Calculated properties

With PBEsol ΔSCF on r2SCAN+rVV10 geometries, we obtain for an I atom (bonded to Si, and to Si of the surface; one of 2 alike) of intact adsorbed SiH2I2 on clean β-Si₃N₄(0001) surface (coverage 0.67 per nm²) (remark: its lab check passed, but had no case like this; the surface is metastable, as it has a lower form; at best metastable, as a reacted form is lower) a core-level I 3d5/2 binding energy (from the vacuum level of the adsorbate-free surface, calibrated to one measured line) of 626.95 eV.
Calculations on an I atom (bonded to C, and to 3 Cu of the surface) of intact adsorbed CF3I on bare Cu(111) (coverage 1.14 per nm²) with RPBE ΔSCF on r2SCAN+rVV10 geometries (remark: its lab check passed, but had no case like this) yield a core-level I 3d5/2 binding energy (from the Fermi level, calibrated to one measured line) of 620.18 eV.
With PBEsol ΔSCF on r2SCAN+rVV10 geometries, we obtain for an I atom (in I2Ti; bonded to Ti; one of 2 alike) of the adsorbed product of the step O-H* + O-TiI3* → (O)2TiI2* + HI (earlier: TiI4 binds at O-H and loses I as HI) on amorphous SiO₂ with 4.1 OH groups/nm² (coverage 0.69 per nm²) (remark: its lab check passed, but had no case like this; one small patch, and a learned potential made the glass; the surface is metastable, as it has a lower form; the product may have lower forms) a core-level I 3d5/2 binding energy (from the vacuum level of the adsorbate-free surface, calibrated to one measured line) of 625.59 eV.
Calculations on an I atom (bonded to Si, and to Si and Co of the surface; one of 2 alike) of intact adsorbed SiI4 on clean CoSi₂(111) with the surface stacking sequence Si/Co/Si (coverage 0.91 per nm²) with r2SCAN ΔSCF on r2SCAN+rVV10 geometries (remark: its lab check passed, but had no case like this; at best metastable, as a reacted form is lower) yield a core-level I 3d5/2 binding energy (from the Fermi level, calibrated to one measured line) of 619.76 eV.
Calculations on an I atom (in I3Sn; bonded to Sn) of the adsorbed product of the step O-H* + SnI4 → O-SnI3* + HI on hydroxylated (0001) slab of wurtzite ZnO (bridging OH: 5.6 nm⁻²) (coverage 0.92 per nm²) with HSE06 ΔSCF on r2SCAN+rVV10 geometries (remark: its lab check passed, but had no case like this; the slab has an unscreened polarization field; the slab's own field lowers the top's lines by roughly 0.2 eV against the substrate's; the product may have lower forms; less sure, as electrons probably drifted into a level that the hole pulls down) yield a core-level I 3d5/2 binding energy (from the vacuum level of the adsorbate-free surface, calibrated to one measured line) of 623.55 eV.
With r2SCAN ΔSCF on r2SCAN+rVV10 geometries, we obtain for an I atom (bonded to Hf of the surface; accepting 2 H bonds from O) of reacted SiI4 (split into I3Si (on Hf and O) and I (on Hf)) on OH-terminated m-HfO₂(1̄11) (terminal OH: 2.3 nm⁻², bridging OH: 2.3 nm⁻²) (coverage 0.76 per nm²) (remark: its lab check passed, but had no case like this; other products may be lower) a core-level I 3d5/2 binding energy (from the vacuum level of the adsorbate-free surface, calibrated to one measured line) of 623.61 eV.
With PBEsol ΔSCF on r2SCAN+rVV10 geometries, we obtain for an I atom (bonded to Hf) of intact adsorbed HfI4 on bare anatase TiO2(101) (coverage 0.86 per nm²) (remark: its lab check passed, but had no case like this) a core-level I 3d5/2 binding energy (from the vacuum level of the adsorbate-free surface, calibrated to one measured line) of 623.82 eV.